Calculated properties

transition-state theory on optB88-vdW//r2SCAN+rVV10 (no better than guessing on published processes) gives the initial uptake of HfCl4 after the inhibitor acetic acid (100 Pa; a full layer wherever it stays) on disordered RuO2 layer on Ru(0001), with 3.8 OH per nm² (a model of ruthenium's native oxide) versus amorphous SiO2 with 4.1 OH per nm² (precursor at 10 Pa) (remark: r2SCAN+rVV10 missed its lab check on sticking probabilities; first steps on ideal surfaces, not a film's selectivity; one patch of a glass that a learned potential made; the limits are for a further step that takes 1 s or no time; the slab has a lower form; this approach missed its lab check on selectivity; uptake on SiO2 may be too low; uptake on oxidised Ru is rough) a lower limit of log10 of the uptake rate on oxidized Ru over that on SiO₂ at 150 °C of 0.0 and an upper bound of the log10 uptake-rate ratio of oxidised Ru to SiO₂ at 150 °C of 2.3.